Calculated properties

| compound | case | theory | remark | E − E_VBM of the second-lowest minority-spin V d level in the conduction band, band average [eV] | second-lowest minority-spin V d conduction-band level, bottom above the VBM [eV] | top of the second-lowest minority-spin V d state within the conduction band, measured from the VBM [eV] | filling of the second-lowest minority-spin V d level in the conduction band [%] | on-site V weight of the 2nd-lowest minority-spin V d state in the CB [%] |
|---|---|---|---|---|---|---|---|---|
| SiGe:V (F-43m, N_V = 7.3×10²⁰ cm⁻³, 3.12% of Ge sites) | chemically ordered alloy, periodic neutral impurities, r2SCAN lattice of the undoped host, spin-orbit coupling neglected | LAK on r2SCAN geometries | not checked against measurements | 3.35 | 3.23 | 3.46 | 0.0 | 33 |